Task: estimate the HISS result for a P vacancy near the Al2O3/In-terminated InP(001) interface (1.9 Å into the InP from interface 2, the lower cation-terminated (001) face of InP against Al2O3, at a site bonded to 4 In) (remark: one site in one model; includes a wider rearrangement of the stack; the same calculation in HSE06 missed its lab check).
Answer: effective correlation energy U (charge -1) 0.07 eV

Task: estimate the HSE result for interstitial O near the interface of amorphous La2O3 on amorphous SiO2 (5.3 Å into the amorphous La2O3 from interface 1, bonded to 3 La + 1 O at charge +2, bonded to 4 La at charge -2) (remark: one site in one model; includes a wider rearrangement of the stack; this method missed its lab check).
Answer: effective correlation energy U (charge 0) 1.42 eV

Q: What does HSE give for an Al vacancy near the interface of Al2O3 on Al0.25Ga0.75N(0001) (0.8 Å into the Al0.25Ga0.75N from interface 1, the Ga face, (0001), of Al0.25Ga0.75N against Al2O3, at a site bonded to 3 N + 1 O) (remark: one site in one model; a broken-symmetry spin state; this method missed its lab check)?
A: The effective correlation energy U (charge -1) is 0.72 eV.

Q: What does r²SCAN give for an As-vacancy defect near the interface of pseudomorphically strained Al0.25Ga0.75As on GaAs(001) (7.8 Å into the Al0.25Ga0.75As from interface 2, at a site bonded to 1 Al + 3 Ga) (remark: one site in one model; not converged with the cell's size; the same calculation in HSE06 missed its lab check)?
A: The effective correlation energy U (charge -1) is 0.44 eV and the effective correlation energy U (charge -2) is -0.02 eV.

Task: estimate the r²SCAN result for O_i point defect near the interface of a-HfO2 on a-In2O3 (2.5 Å into the amorphous HfO2 from interface 1, bonded to 2 Hf + 1 O at charge +2, bonded to 3 Hf at charge -2) (remark: one site in one model; its depth differs with its charge; the same calculation in HSE06 missed its lab check).
Answer: effective correlation energy U (charge +1) -0.41 eV

Q: What does TASK give for interstitial O near the interface of amorphous SiO2 on amorphous InGaZnO4 (5.1 Å into the amorphous InGaZnO4 from interface 1, bonded to 1 O at charge +2, bonded to 1 Ga + 1 In + 1 Zn at charge 0) (remark: one site in one model; includes a wider rearrangement of the stack; the defect moves or rebonds away from this site; not converged with the cell's size; its depth differs with its charge; the same calculation in HSE06 missed its lab check)?
A: The effective correlation energy U (charge +1) is -0.89 eV.

Q: What does HSE give for interstitial H near the interface of amorphous Al2O3 on ZnO(11-20) (5.5 Å into the ZnO from interface 1, bonded to 1 O at charge +1, bonded to 3 Zn at charge -1) (remark: one site in one model; this method missed its lab check)?
A: The effective correlation energy U (charge 0) is -2.21 eV.

Task: estimate the HISS result for N_O near the Al2O3/GaN(0001) interface (2.7 Å into the amorphous Al2O3 from interface 1, the Ga face, (0001), of GaN against Al2O3, at a site bonded to 3 Al) (remark: one site in one model; includes a wider rearrangement of the stack; not converged with the cell's size; the same calculation in HSE06 missed its lab check).
Answer: effective correlation energy U (charge 0) 1.51 eV

Q: What does r²SCAN give for an O vacancy near the interface of HfO2 on SiO2 on Si(001) (1.8 Å into the amorphous HfO2 from interface 3, the second interface of SiO2 with HfO2, at a site bonded to 3 Hf) (remark: one site in one model; a lower structure may be missing; the same calculation in HSE06 missed its lab check)?
A: The effective correlation energy U (charge +1) is 0.35 eV.

Q: What does HISS give for a near-interface Si vacancy at nitrided SiO2 on the polar faces of 4H-SiC (1.3 Å into the 4H-SiC from interface 2, the C face, (000-1), of 4H-SiC against nitrided SiO2, at a site bonded to 2 C + 2 N) (remark: one site in one model; the defect moves or rebonds away from this site; includes a wider rearrangement of the stack; not converged with the cell's size; the same calculation in HSE06 missed its lab check)?
A: The effective correlation energy U (charge +1) is -0.04 eV and the effective correlation energy U (charge 0) is 0.63 eV.

Task: estimate the r²SCAN result for substitutional N on an O site near the amorphous Al2O3/amorphous In3GaZn2O8 interface (0.2 Å into the amorphous Al2O3 from interface 1, at a site bonded to 3 Al) (remark: one site in one model; the same calculation in HSE06 missed its lab check).
Answer: effective correlation energy U (charge 0) -0.03 eV

Task: estimate the HSE result for an O vacancy near the interface of Al2O3 on As-terminated GaAs(001) (1.8 Å into the amorphous Al2O3 from interface 1, the upper As-terminated (001) face of GaAs against Al2O3, at a site bonded to 3 Al) (remark: one site in one model; this method missed its lab check).
Answer: effective correlation energy U (charge -1) -0.09 eV

Task: estimate the HISS result for interstitial carbon close to the interface of Al2O3 with the (0001) face of 4H-SiC (3.1 Å into the amorphous Al2O3 from interface 1, the Si face, (0001), of 4H-SiC against Al2O3, bonded to 1 Al + 2 O at charge +2, bonded to 4 Al at charge -4) (remark: one site in one model; includes a wider rearrangement of the stack; the defect moves or rebonds away from this site; its depth differs with its charge; the same calculation in HSE06 missed its lab check).
Answer: effective correlation energy U (charge -2) -0.90 eV

Task: estimate the r²SCAN result for interstitial H near the interface of SiO2 on relaxed Si0.75Ge0.25(001) (8.6 Å into the Si0.75Ge0.25 from interface 1, bonded to 2 Si at charge +1, bonded to 1 Si at charge -1) (remark: one site in one model; its depth differs with its charge; the same calculation in HSE06 missed its lab check).
Answer: effective correlation energy U (charge 0) -0.33 eV

Task: estimate the HSE06 (relaxed in HSE06) result for O interstitial in amorphous Ga2O3 (at a site where it rests at charge 0 as a peroxide ion, with O bonded to Ga at 1.93 Å, Ga at 1.95 Å, and O bonded to Ga at 1.93 Å) (remark: a learned potential made the glass; not checked against measurements, and a related check on crystals missed; one site in one model; includes a lasting rearrangement of the glass).
Answer: effective correlation energy U -0.69 eV

Q: What does HSE give for an Al vacancy near the interface of pseudomorphic Al0.5Ga0.5N on GaN(0001) (1.0 Å into the Al0.5Ga0.5N from interface 2, the N face, (000-1), of GaN against Al0.5Ga0.5N, at a site bonded to 4 N) (remark: one site in one model; this method missed its lab check)?
A: The effective correlation energy U (charge -1) is 0.44 eV and the effective correlation energy U (charge -2) is 0.36 eV.

Task: estimate the TASK result for interstitial hydrogen close to the interface of o-HfO2(100) with amorphous SiO2 (1.5 Å into the amorphous SiO2 from interface 2, bonded to 1 O at charge +1, bonded to 1 Hf + 1 Si at charge -1) (remark: one site in one model; the H stays a proton, with its electrons on the stack's own atoms; its depth differs with its charge; the same calculation in HSE06 missed its lab check).
Answer: effective correlation energy U (charge 0) -4.23 eV

Q: What does TASK give for interstitial H near the interface of Al2O3 on Ge(001) (6.8 Å into the Ge from interface 2, the lower (001) face of Ge against Al2O3, bonded to 2 Ge at charge +1, bonded to 1 Ge at charge -1) (remark: one site in one model; not converged with the cell's size; the same calculation in HSE06 missed its lab check)?
A: The effective correlation energy U (charge 0) is -0.07 eV.

Task: estimate the HISS result for the nitrogen-on-oxygen substitutional defect in amorphous indium-gallium-zinc oxide (In:Ga:Zn molar ratio of 2:3:1) (at an O site originally bonded to Ga at 1.98 Å, In at 2.14 Å, In at 2.20 Å, In at 2.28 Å) (remark: a learned potential made the glass; not checked against measurements, and a related check on crystals missed; a single hole may be bound too weakly; one site in one model).
Answer: effective correlation energy U -1.87 eV

Q: What does HISS give for aluminum on the silicon site near the interface of Si3N4 on polar-face Al0.25Ga0.75N (1.7 Å into the amorphous Si3N4 from interface 1, the metal face, (0001), of Al0.25Ga0.75N against Si3N4, at a site bonded to 4 N) (remark: one site in one model; involves a charge at which the stack's own anions bond to each other; the same calculation in HSE06 missed its lab check)?
A: The effective correlation energy U (charge 0) is 0.76 eV.

Task: estimate the HISS result for an Al-vacancy defect near the interface of pseudomorphically strained Al0.25Ga0.75N on GaN(0001) (6.1 Å into the Al0.25Ga0.75N from interface 2, the N face, (000-1), of GaN against Al0.25Ga0.75N, at a site bonded to 4 N) (remark: one site in one model; the same calculation in HSE06 missed its lab check).
Answer: effective correlation energy U (charge -1) 0.55 eV

Q: What does TASK give for O_i point defect near the interface of a-Al2O3 on a-InGaZnO4 (6.0 Å into the amorphous InGaZnO4 from interface 2, bonded to 2 O at charge +2, bonded to 1 Ga + 3 In + 1 Zn at charge -2) (remark: one site in one model; the defect moves or rebonds away from this site; not converged with the cell's size; the same calculation in HSE06 missed its lab check)?
A: The effective correlation energy U (charge 0) is 1.02 eV.

Task: estimate the TASK result for As on Ga's site near the interface of Al2O3 on cation-terminated In0.5Ga0.5As(001) (9.3 Å into the In0.5Ga0.5As from interface 2, the lower cation-terminated (001) face of In0.5Ga0.5As against Al2O3, at a site bonded to 4 As) (remark: one site in one model; the same calculation in HSE06 missed its lab check).
Answer: effective correlation energy U (charge +1) 0.36 eV

Q: What does HSE give for Zr_Si near the o-Hf0.5Zr0.5O2(100)/a-SiO2 interface (1.1 Å into the amorphous SiO2 from interface 1, at a site bonded to 4 O) (remark: one site in one model; involves a charge at which the stack's own anions bond to each other; this method missed its lab check)?
A: The effective correlation energy U (charge +1) is -1.15 eV.

Q: What does r²SCAN give for an N vacancy near the interface of SiO2 on GaN(1-100) (1.7 Å into the GaN from interface 1, at a site bonded to 4 Ga) (remark: one site in one model; the defect moves or rebonds away from this site; its rebonding leaves an atom further out short of a bond; the same calculation in HSE06 missed its lab check)?
A: The effective correlation energy U (charge +1) is 3.58 eV.

Q: What does HISS give for substitutional Zn on an Hf site near the amorphous HfO2/amorphous InGa3Zn2O8 interface (2.5 Å into the amorphous HfO2 from interface 2, at a site bonded to 6 O) (remark: one site in one model; includes a wider rearrangement of the stack; involves a charge at which the stack's own anions bond to each other; the same calculation in HSE06 missed its lab check)?
A: The effective correlation energy U (charge +2) is 0.82 eV.

Task: estimate the HSE result for the W_Si point defect near the interface of SiO2 on Si3N4 (1.2 Å into the amorphous SiO2 from interface 2, at a site bonded to 1 N + 3 O) (remark: one site in one model; includes a wider rearrangement of the stack; this method missed its lab check).
Answer: effective correlation energy U (charge 0) 1.75 eV

Task: estimate the r²SCAN result for a near-interface V_Si at SiO2/relaxed Si0.5Ge0.5(001) (0.8 Å into the Si0.5Ge0.5 from interface 2, at a site bonded to 1 Ge + 2 O + 1 Si) (remark: one site in one model; the defect moves or rebonds away from this site; includes a wider rearrangement of the stack; the same calculation in HSE06 missed its lab check).
Answer: effective correlation energy U (charge 0) 0.33 eV

Task: estimate the TASK result for a silicon vacancy close to the Si(001)/Al2O3 interface (0.4 Å into the Si from interface 2, the lower (001) face of Si against Al2O3, at a site bonded to 2 O + 2 Si) (remark: one site in one model; includes a wider rearrangement of the stack; not converged with the cell's size; the same calculation in HSE06 missed its lab check).
Answer: effective correlation energy U (charge -1) 0.43 eV

Task: estimate the TASK result for O_i point defect near the interface of a-HfO2 on a-In3GaZn2O8 (0.8 Å into the amorphous HfO2 from interface 2, bonded to 3 Hf + 1 Zn at charge 0, bonded to 3 Hf + 1 Zn at charge -2) (remark: one site in one model; the same calculation in HSE06 missed its lab check).
Answer: effective correlation energy U (charge -1) -0.23 eV

Task: estimate the HSE result for missing O atom near the interface of amorphous La2O3 with amorphous HfO2 (4.1 Å into the amorphous HfO2 from interface 2, at a site bonded to 3 Hf) (remark: one site in one model; this method missed its lab check).
Answer: effective correlation energy U (charge 0) 1.10 eV and effective correlation energy U (charge -1) -0.09 eV

Task: estimate the HSE06 (relaxed in HSE06) result for interstitial O in amorphous Ga-Zn oxide (Ga:Zn = 1:5) (at a site where it rests at charge 0 as a peroxide ion, with O bonded to Ga at 1.93 Å, Zn at 2.03 Å, Zn at 2.18 Å, and O bonded to Zn at 2.07 Å, Ga at 2.25 Å) (remark: a learned potential made the glass; not checked against measurements, and a related check on crystals missed; one site in one model; includes a lasting rearrangement of the glass).
Answer: effective correlation energy U -0.19 eV